DFT results

GGA-PBEsol run on Cs3MoO3H3 (R3, No. 146), +2% uniaxial strain along [1-100], other dimensions held (remark: doubtful) finished: hole eff. mass (directional harmonic avg.) = 8.248 mₑ
GGA-PBEsol run on Sc3Ga2Al2N7 (R3m, No. 160), +2.4% uniaxial strain along [11-20], other dimensions held finished: hole eff. mass (directional harmonic avg.) = 0.536 mₑ, strain energy Es = 7.708 meV atom⁻¹, uniaxial normal stress (compression negative) = 10.18 GPa
OFR2 run on VFe6Ir (P4/mmm, No. 123) (remark: doubtful) finished: net magnetic moment μ = 1.68 μB per atom
GGA-PBEsol run on lithium superoxide (P4_2/mnm, No. 136) finished: theoretical electronic band gap = 0.00 eV